{"formula": "m-zirconium dioxide", "case": "Cl incorporated on the O sublattice, charge +2, spin 1/2, on the O site with 3 Zr at a mean 2.09 Å, about C1 symmetry, nucleus: Zr with 7 O at 2.06 to 2.30 Å and 1 Cl at 2.95 Å, 2.19 Å from the atom with the most spin", "xc": "r2SCAN on HSE06 geometries", "remark": "this charge is never the stable one; the isotropic part lacks core polarization; in a test radical the isotropic part was over 25% off the all-electron value", "axial hyperfine parameter b of ⁹¹Zr (defined by A∥ = a + 2b) [MHz]": 0.33}